First-principles data

crystal  symmetry  method  calculated bandgap [eV]  experiment
orthorhombic ZnSn₂O₅  Cmcm  DFT-HSE06  2.74  -
As15Te2S16Br15  P1  HSE06+D3  1.27  -
orthorhombic MgSc₄(SH)₂S₆  Imm2  DFT-HSE06  2.51  -
Mg2SiO4  Fd-3m  r²SCAN0  8.52  Mg2SiO4 (forsterite, Pnma): band gap 8.7 eV (300 K, normal-incidence specular reflectance)